Computed values

formula  symmetry  functional  VB1–VB2 splitting [eV]
C₈H₈BF₂LiN₂O₄  P2₁/m, no. 11  r2SCAN+rVV10  0.00